Computed values

Compound; Space group; Method; Result
platinum boride Pt2B; Fddd; DFT (r2SCAN); "permittivity at 633 nm (ε1) -6.7; permittivity at 633 nm (ε2) 20"
zirconium antimonide Zr4Sb3; I-43d; DFT (r2SCAN); "electrons per atom (filled shells, Zr 4d) 3.2; band centre from the Fermi level (filled shells, Zr 4d) -2.23 eV; electrons per atom (filled shells, Sb 5s) 1.5; band centre from the Fermi level (filled shells, Sb 5s) -10.33 eV; electrons per atom (filled shells, Sb 5p) 3.6; band centre from the Fermi level (filled shells, Sb 5p) -3.69 eV"